r²SCAN predicts that NiAsF in P21 has an energy offset ΔE to the next same-spin valence band of 0.00 eV.
r²SCAN gives CuScZnZr in F-43m an unscreened Drude plasma energy of 4.14 eV, an energy of the lowest plasmon mode of 13.82 eV, a Q<sub>LSP</sub> (−ε′/ε″) at 633 nm of 0.19, a solar absorptance of an opaque sample of 45 %, a visible transmittance T<sub>vis</sub> at a film thickness of 10 nm of 38 % and a mean interband ε″ (800–2500 nm) of 32.